- AlGaN₂ (space group F4̄3m, cubic): PET-OMAD-S (machine-learned potential) energy relative to the P-4m2 order 3.763 meV/atom